1. film of zinc selenide (110) on NaHoS₂ (101̄4), coincidence cell 2: r2SCAN+rVV10 interface separation energy 0.538 J/m2, minimum interfacial distance 2.43 angstrom, interfacial dipole shift 1.12 eV
2. Y(0001) on CaF2(110) (fluorite structure): r2SCAN+rVV10 (remark: this method failed a lab check: a work of adhesion's change between two substrates) work of interfacial separation per unit area 0.850 J/m2, effective work of adhesion min(W_sep, 2γ_metal) 0.854 J/m2, Young's contact angle 107 deg
3. film of platinum (100) on ThGe (100): r2SCAN+rVV10 interface separation energy 4.31 J/m2, minimum interfacial distance 2.53 angstrom, ΔΦ (Pt relative to ThGe) 1.98 eV
4. film of hafnium (0001) on TmTl (111): r2SCAN+rVV10 interface separation energy 2.73 J/m2, minimum interfacial distance 2.78 angstrom, ΔΦ (Hf relative to TmTl) 1.73 eV
5. film of cadmium silicon arsenide (110) on tricalcium tungstate (010): r2SCAN+rVV10 interface separation energy 1.27 J/m2, minimum interfacial distance 1.67 angstrom, interfacial dipole shift 1.17 eV
6. film of magnesium chloride (0001) on gallium germanium telluride (0001): r2SCAN+rVV10 interface separation energy 0.174 J/m2, minimum interfacial distance 3.78 angstrom, interfacial dipole shift -0.0584 eV
7. film of palladium (111) on tetragonal molybdenum dioxide (100), coincidence cell 2: r2SCAN+rVV10 interface separation energy 1.58 J/m2, minimum interfacial distance 1.99 angstrom, ΔΦ (Pd relative to MoO₂) -0.954 eV
8. film of platinum (111) on Nb₄AlC₃ (0001): r2SCAN+rVV10 interface separation energy 5.72 J/m2, minimum interfacial distance 2.52 angstrom, ΔΦ (Pt relative to Nb₄AlC₃) 1.25 eV